AlN (aluminum nitride), Si dopant on an Al site next to a vacancy on the N sublattice, charge -3, spin 1/2, about Cs symmetry, nucleus: Al with 4 N at 1.83 to 2.03 Å, 2.77 Å from the atom with the most spin
functional: r2SCAN on HSE06 geometries
remark: the sign means little, as η is near 1
²⁷Al quadrupolar coupling constant: 8.75 MHz